Simulation summary

orthorhombic gadolinium chromite(001) surface (film thickness 10.5 Å) was studied in rigid-ion Morse (force field) (remark: not the ground state), where its surface energy equals 1.9 J/m².
Within PET-OMat-S+D3(BJ) (machine-learned potential), ordered Cd0.2Hg0.8S0.4Se0.6(010) surface [Imm2] (film thickness 8.5 Å) is found to have a surface energy of 0.3 J/m².
La2AuP2O(110) surface [C2/m] (film thickness 8.0 Å) was studied in r²SCAN, where its surface energy equals 1.1 J/m².
Ag2GeS3(100) surface [Imm2] (film thickness 3.8 Å) was studied in GGA-PBEsol, where its surface energy equals 0.3 J/m².